Simulation summary

Calculations on In₂Ga₂S₅Se in C2, monoclinic (-1.5% uniaxial strain along [100]) with DFT-PBEsol yield a lowest optical phonon at the zone centre (negative if imaginary) of 57.72 cm⁻¹.